Compound & Space group & Theory & Formation energy from the elements [eV atom⁻¹] \\
\hline
KLiCoCl$_4$ & P2$_1$/m, No. 11 & r²SCAN+U+rVV10 & -1.6 \\
Hf$_6$CoGa$_2$ & P$\bar{6}$2m, No. 189 & DFT (r2SCAN) & -0.4 \\
Ca$_4$RhGa & C2/c, No. 15 & DFT (r2SCAN) & -0.4 \\
calcium manganese hydride Ca2MnH6 & No. 225 & DFT (r2SCAN) & -0.5 \\
BiNiF$_5$ & C2/c, No. 15 & r²SCAN+U & -2.4 \\
YNiGa$_3$ & I$\bar{4}$m2, No. 119 & DFT (r2SCAN) & -0.6 \\
MgAl$_2$Se$_4$ & P$\bar{4}$2m, No. 111 & r²SCAN+rVV10 & -1.1 \\
V$_2$FeB$_2$ & Immm, No. 71 & DFT (r2SCAN) & -0.6 \\